{"compound": "Li2MnN2H2", "space_group": "Ima2", "method": "r²SCAN+rVV10", "magnetization M [μB/atom]": 0.00}